According to rVV10, O [P4$_1$2$_1$2, #92] has a D$_{calc}$ of 1.508 g/cc, a c-axis lattice parameter of 8.972 Å and a minimum nearest-neighbour distance for O of 1.228 Å. In experiments on O (solid), the density is 1.568 g/cm³ (0 K).
According to PBEsol+DMFT, Mn$_2$Co$_3$Sn [Cmmm, #65] has a theoretical energy band gap of 0.00 eV.